DFT results

Compound, Symmetry, Case, Functional, Remark, Result, observed
TiAg6Al5, Cmmm, +0.5% biaxial strain in the (001) plane, SOGGA, -, electronic density of states near the Fermi level (within about 0.4 eV) 0.458 states/eV per atom, -
intermetallic IrPt, I41/amd, -, r²SCAN, -, volume 15 Å³ per atom, -
Nb5Mn3, P4/mmm, -, r²SCAN, doubtful: it includes the strain energy of another functional's geometry, ΔEf 0.1 eV per atom, -
GaAl3As2P2, Pm, -, vdW-DF2, doubtful, reciprocal of the direction-averaged inverse hole effective mass 0.294 mₑ, -
MAX-phase Ti2GaN, -, -, LDA, -, electronic density of states near the Fermi level (within about 0.2 eV) 0.417 states/eV per atom, -
Ta6GeSb, Pm-3, -, HSE, -, calculated VBM–CBM gap 0.0 eV, -
sodium cadmium bromide (Na2CdBr4), Cmmm, -1.5% axial strain in the [001] direction, HSE, -, calculated Eg (direct) 4.385 eV; optical transition energy (median) 9.515 eV; energy difference ΔE with respect to the unstrained lattice 0.914 meV per atom; uniaxial stress (tension positive) -0.476 GPa, -
strontium aluminum indium oxide (Sr6AlInO2), Fm-3m, -0.75% (001) biaxial strain, PET-MAD-S 1.6 (machine-learned potential), -, energy difference ΔE with respect to the unstrained lattice 0.762 meV per atom; half-trace of the in-plane stress tensor (compression negative) -0.589 GPa, -
intermetallic YCrCo6, P4/mmm, -, PET-OMat-S (machine-learned potential), without LO-TO splitting, highest Γ-point phonon frequency 256 cm^-1, -
C2H8BrN, C2/m, on the lattice of C2H8IN, ωB97X, -, calculated VBM–CBM gap 10.3 eV, -
lanthanum nickel tin oxide (La2NiSnO6), P4/mmm, -, revTPSS, -, net spin moment 0.2 μ_B/atom, -
Mn2CoPb, F-43m, -, SOGGA, without LO-TO splitting, highest Γ-point phonon frequency 244 cm^-1, -
Nb2Ru2GeSi, Pmc21, -, GGA-PBEsol, -, electronic density of states near the Fermi level (within about 0.4 eV) 0.677 states/eV per atom, -
intermetallic Nb5In3, Cmmm, -, HISS, -, calculated VBM–CBM gap 0.0 eV, -
intermetallic MnNi5Ga6, Immm, -, HSE, not the ground state; doubtful: it relaxed to a cell whose proportions differ from the given one's by over 8%, net spin moment 0.4 μ_B/atom, -
vanadium dioxide, C2/m, -, HSE, doubtful, calculated VBM–CBM gap 0.5 eV, VO2 (phase not stated): band gap = 0.6 eV (approximate value)
Zr2S3Se, Fmm2, at 12 gigapascals, HSEsol, -, calculated VBM–CBM gap 0.0 eV, -
ZnHg4Se2Te3, I-4m2, -0.5% biaxial strain in the (001) plane, MACE-MPA-0 (machine-learned potential), -, energy difference ΔE with respect to the unstrained lattice 0.205 meV per atom; half-trace of the in-plane stress tensor (compression negative) -0.199 GPa, -
CClN, P4/nmm, -, rVV10, -, ΔEf 0.2 eV per atom, -
magnesium cadmium sulfide (Mg2Cd3S5), I-4m2, -, r²SCAN, -, calculated VBM–CBM gap 2.3 eV, -
niobium tantalum vanadium germanide (Nb2TaVGe2), Immm, -, r²SCAN, -, elastic Debye temperature θD 368.4 K, -
intermetallic IrRu7, Fm-3m, -, OFR2, -, electronic density of states near the Fermi level (within about 0.2 eV) 0.980 states/eV per atom, -
SrSn3Ti4O12, Amm2, at 8 GPa, MACE-MPA-0+D3(BJ) (machine-learned potential), -, volume 12 Å³ per atom, -
intermetallic Ir5Al, P4/mmm, lattice parameters set to Au5Al values, PBEsol+SOC, -, electronic density of states near the Fermi level (within about 0.2 eV) 1.320 states/eV per atom, -
Lu2SeO5, Aem2, -, HSE06+D3(BJ), -, volume 13 Å³ per atom, -
Hf6CuTeSe, P-6, -, r²SCAN, -, electronic density of states near the Fermi level (within about 0.2 eV) 0.453 states/eV per atom, -
VW2Se4Te2, P3m1, lattice parameters set to TaW2Se4Te2 values, PBEsol+DMFT, -, calculated VBM–CBM gap 0.0 eV, -
vanadium ruthenium zinc silicide (V2Ru4ZnSi), P4/nmm, -, r²SCAN, -, volume 13 Å³ per atom, -
C10H4N4S4, P21/c, -, SCAN+rVV10, doubtful: it includes the strain energy of another functional's geometry, ΔEf 0.1 eV per atom, -
scandium calcium tantalum oxide (ScCa2TaO6), Fm-3m, -, r²SCAN, -, ΔEf -3.4 eV per atom, -
BaLaKS3, Cmcm, -, B3LYP, doubtful: the cell's symmetry or starting geometry may have kept it from a lower structure, calculated Eg (direct) 3.248 eV, -
La3YLu2O9, P3m1, -1% biaxial strain in the (10-10) plane, HSE06+BSE, -, index of refraction at 589 nm (excitons included) 2.153, -